DFT results

r²SCAN predicts that B on Si's site at the C core of the Frank partial of vacancy type in SiC (P63mc, #186) (4H polytype, Burgers vector 1/4[0001], line along ⟨11-20⟩, fault plane (0001), lowest core structure found, one defect per 12.3 Å of line) has a distance between boron and its closest atom in the bulk, charge -1 of 1.76 angstrom and a Löwdin partial charge of B in the bulk for the -1 charge state of 0.10 e.